Computed values

Within r2SCAN+SOC, Zn$_{2}$Sn$_{2}$SSe$_{2}$Te in Pmm2 is found to have a V/N of 23.5 Å3/atom. Within CHGNet 0.3.0 (machine-learned potential), Ti$_{2}$CSb in P6$_{3}$/mmc is found to have a V/N of 15.3 Å3/atom.